DFT results

Ag2H2OFI [P21], S substituting for F, 1 in 4 by HSE (remark: doubtful) => theoretical widest gap near the Fermi level 1.099 eV
YTlSSe [P6$_{3}$mc, #186], Te-on-S substitution (Te$_{S}$), sublattice concentration 1/8 by LC-ωPBE => theoretical widest gap near the Fermi level 5.912 eV, theoretical gap between filled and empty levels 5.912 eV
Zn2Si2P3As [C2] by r²SCAN0 => theoretical widest gap near the Fermi level 2.706 eV, theoretical gap between filled and empty levels 2.706 eV
NaAgF$_{6}$ [R$\bar{3}$, #148], Mg-on-Na substitution (Mg$_{Na}$), sublattice concentration 1/4 by DFT-LDA => theoretical widest gap near the Fermi level 0.628 eV, theoretical gap between filled and empty levels 0.000 eV
HfPtS$_{2}$Se$_{2}$ [P$\bar{3}$m1, #164], Br-on-Se substitution (Br$_{Se}$), sublattice concentration 1/8 by r²SCANh => theoretical widest gap near the Fermi level 0.881 eV, largest spin moment on one atom 0.113 μB
La$_{4}$LuScO$_{9}$ [Cm, #8] by HSE12s => theoretical widest gap near the Fermi level 5.399 eV, theoretical gap between filled and empty levels 5.399 eV
Ga8PAs5Sb2 [Pmm2] by MS1 => theoretical widest gap near the Fermi level 0.433 eV, theoretical gap between filled and empty levels 0.433 eV
CdSnWO$_{6}$ [P4$_{2}$nm, #102], neutral vacancy on the Cd sublattice (V$_{Cd}$), simulation box of 36 atoms by GGA-PBEsol (remark: doubtful: the moment doesn't fit the electron count, so bands are partly filled on this k-mesh) => theoretical widest gap near the Fermi level 1.865 eV, theoretical gap between filled and empty levels 0.000 eV
copper(I) tetracyanoborate (CuBC$_{4}$N$_{4}$) [P$\bar{4}$3m, #215], vanadium-on-Cu substitution, sublattice concentration 1/4 by HSE12s (remark: doubtful: the run may have ended in a false, metastable or unconverged electronic or spin state) => theoretical widest gap near the Fermi level 2.093 eV
NaLiMnS$_{2}$ [P1, #1], neutral Li-on-Na antisite (Li$_{Na}$), simulation box of 30 atoms by GW (G0W0@HSE06) => theoretical widest gap near the Fermi level 4.162 eV, theoretical gap between filled and empty levels 4.162 eV
Zn7S4Se3 [Cm], neutral Se vacancy (site 2 of 3), 28-atom cell by r²SCAN => theoretical widest gap near the Fermi level 1.876 eV, theoretical gap between filled and empty levels 1.876 eV
MgLaNO [Pca21], Sb substituting for Mg, 1 in 8 by GGA-PBEsol => theoretical widest gap near the Fermi level 0.758 eV, theoretical gap between filled and empty levels 0.000 eV
Cd3ZnTe4 [P-4m2], Ag substituting for Cd (site 1 of 2), 1 in 12 by HSE => theoretical widest gap near the Fermi level 1.491 eV, theoretical gap between filled and empty levels 0.000 eV
tin disulfide (SnS$_{2}$) [R$\bar{3}$m, #166], Zr-on-Sn substitution (Zr$_{Sn}$) (site 1 of 2), sublattice concentration 1/12 by HSE06+D3(BJ) => theoretical widest gap near the Fermi level 1.457 eV, theoretical gap between filled and empty levels 1.457 eV [experimental value: SnS2 (P-3m1): band gap = 2.1 eV (n-type)]
Pb3SSeTe [P21/m], As substituting for Se, 1 in 4 by optPBE-vdW => theoretical widest gap near the Fermi level 0.690 eV, theoretical gap between filled and empty levels 0.000 eV
SrS2O6, Cl substituting for S in a sheet, 25% Cl by GGA-PBEsol (remark: doubtful) => theoretical widest gap near the Fermi level 2.784 eV